| compound | case | theory | remark | result |
|---|---|---|---|---|
| Si(100)-(2×1):F with one F on each dimer atom | etch step (*Si)SiF3 → *SiF + SiF2(g) (SiF2 leaving; once the site has reacted with 2 F2; Ge in place of one of the site's Si neighbours), 1.18 nm² cell | ωB97M-V//r²SCAN+rVV10 | r2SCAN+rVV10 missed its lab check on barriers | activation energy 2.19 eV; backward barrier from an intermediate 0.10 eV; overall activation barrier including product desorption (maximum energy increase from any state to a subsequent one) 2.34 eV |
| otherwise H-covered Si(001)-2×1 with rebonded SB steps | reaction CH3* + H* → CH4(g) (recombinative desorption) at two neighbouring rebonded atoms at a step's foot (Ge-CH3 and Ge-H), 4.73 nm² cell | HSE06-D3(BJ)//r²SCAN+rVV10 | r2SCAN+rVV10 missed its lab check on barriers; a state with two lone dangling bonds may have a lower, spin-polarized form | activation energy 2.52 eV; barrier for the back reaction of the adsorbed products 1.31 eV |
| amorphous SiO2 with 4.1 OH per nm² | etch step (*O)3Si(OH) + H2O(g) + NH3(g) → (*O)2Si(OH)2 + *OH + NH3(g) (H2O breaking the Si-O back bond, with NH3 as the proton's relay), at the Si that starts bonded to O at 1.59, O at 1.62, O at 1.64 and O at 1.65 Å, whose 1.62 Å bond breaks, 1.45 nm² cell | RPBE//r²SCAN+rVV10 | r2SCAN+rVV10 missed its lab check on barriers; one patch of a glass that a learned potential made; one site of one small amorphous model; the saddle covers only part of the step; the surface is metastable, as it has a lower form | forward barrier from the adsorbed state 1.47 eV; energy of the transition state with respect to the infinitely separated reactants 0.50 eV; transition-state energy relative to the adsorbed products 0.12 eV |
| β-Si3N4(0001) slab whose surface carries 6.0 F atoms and 6.0 NH species per nm² | ligand transfer F* + BCl3 → Cl* + BFCl2, which hands Cl to a top Si atom (originally bonded to 3 N and 1 F), 1.50 nm² cell | RPBE//r²SCAN+rVV10 | r2SCAN+rVV10 missed its lab check on barriers | activation energy E_a, referenced to the adsorbed state 2.00 eV; E_TS − E_separated reactants 2.22 eV; E_TS − E_products(ads) 1.80 eV; overall activation barrier including product desorption (maximum energy increase from any state to a subsequent one) 2.22 eV |